DFT results

[r2SCAN meta-GGA] NiCu2Be3 (P-3m1): volumetric mass density = 6.36 g/cm^3, E_hull (compound itself excluded from the hull) = 20 meV per atom, cohesive energy per atom = 4.18 eV/atom, Fermi-level density of states = 0.32 per eV per atom
[r2SCAN+rVV10] monoclinic PaO(CO3)(OH) (P21): net magnetization = 0.00 μ_B/atom
[r2SCAN+U+rVV10] Tl23Cu7AuTcBr48 (P-1): volumetric mass density = 6.41 g/cm^3, E_hull (compound itself excluded from the hull) = 26 meV per atom, Fermi-level density of states = 0.11 per eV per atom
[HSE06 hybrid DFT] tetragonal CaLaAlGeN4 (I-4): computed min. direct gap = 4.31 eV, computed band-gap energy (incl. SOC) = 4.08 eV, volumetric mass density = 5.14 g/cm^3, E_hull (compound itself excluded from the hull) = 74 meV per atom
[r2SCAN+U] orthorhombic MnSbO4 (Cmmm): rigidity modulus = 83 GPa, Young's modulus (Y) = 212 GPa
[r2SCAN meta-GGA] B13C3N12 (P-6): volume per atom = 9.5 A^3/atom
[HSE06 hybrid DFT] triclinic SrCeGd11Cu3O24 (P1): volume per atom = 13.9 A^3/atom
[r2SCAN+U+rVV10] Ni4MnRe2As4TeO26 (P3): volumetric mass density = 5.96 g/cm^3
[r2SCAN meta-GGA] monoclinic Sc8ThGe2S8 (P2/m): computed VBM–CBM gap = 0.00 eV
[r2SCAN+rVV10] Cs5RbPtTe2 (Pnma), (001) surface: surface formation energy = 0.27 J/m^2
[r2SCAN meta-GGA] cubic CoTeSe (P213): net magnetization = 0.33 μ_B/atom
[r2SCAN meta-GGA] trigonal SrLaIn2As3 (P3m1): formation energy = -1.07 eV/atom